Simulation summary

Crystal, Symmetry, Method, Enthalpy of formation [eV atom⁻¹]
TiH2Te2, C2/m, r2SCAN+rVV10, -0.5
SrFeAgP, P4/nmm, DFT (r2SCAN), -0.6
Cu2Fe3Sb(PO4)6, P1, r2SCAN+U, -2.0
Sc2NbC2, R-3m, DFT (r2SCAN), -0.7
Ca3Co2Ge7, Cmmm, DFT (r2SCAN), -0.4
Mg3GeTe4, I-42m, r2SCAN+rVV10, -0.7
Na3Tl3CrO8, R-3m, DFT (r2SCAN), -1.4
Ba2Mg3Ga2, C2/m, DFT (r2SCAN), -0.3
La2Pd4AsP3, P-4m2, DFT (r2SCAN), -1.0
CsPHS3, Cm, r2SCAN+rVV10, -0.7
CsNaOs2O8, P-3m1, DFT (r2SCAN), -1.3
ScAuIn, P-62m, DFT (r2SCAN), -0.7
Sc2CF2, R-3m, r2SCAN+rVV10, -2.7
ZrTiAs, Pnma, DFT (r2SCAN), -1.1
LaPdZnAl2, Imm2, DFT (r2SCAN), -0.6
Li2UNp2S6, C2/m, DFT (r2SCAN), -1.9
Ag3AuSeS, I213, DFT (r2SCAN), -0.1
Sc6Si2Te3Se, C2/m, DFT (r2SCAN), -1.3
NbPd2Pt2, C2/m, DFT (r2SCAN), -0.5
CaRu2GaC, Cmcm, DFT (r2SCAN), -0.3
CmHBr2, P63/mmc, r2SCAN+rVV10, -1.7
Pt19Ge12, C2, DFT (r2SCAN), -0.3
C9H15CoNO7P2, Cc, r2SCAN+rVV10, -0.7
Ni2PtSi, P4/mmm, DFT (r2SCAN), -0.4
Co3Be2Ge, P-3m1, DFT (r2SCAN), -0.2
BaAu5, R32, DFT (r2SCAN), -0.3
Ca3LaRh8, R3m, DFT (r2SCAN), -0.5
Sr5Ca3Mn3Ti5O24, P1, r2SCAN+U, -3.1
Ta2NbSe4, C2/m, DFT (r2SCAN), -0.9
RbLiThCl6, P-31c, r2SCAN+rVV10, -2.4
Y2Pt4Al3Si, P-4m2, DFT (r2SCAN), -1.2
WFe2Ni6, C2/m, DFT (r2SCAN), 0.0